Simulation summary

TaNb (Pm-3m) by DFT-r2SCAN => average DOS within approximately ±0.2 eV of the Fermi level 1.409 states/eV per atom, average electron speed at the Fermi level 5.561 10⁵ m/s, shear modulus (VRH average) 49.40 GPa, E_VRH 136.3 GPa, C11 264.6 GPa, C12 151.2 GPa
rutile-type IrO2, +2.4% biaxial strain parallel to (001), zero out-of-plane strain by DFT-PBE => average DOS within approximately ±0.2 eV of the Fermi level 0.521 states/eV per atom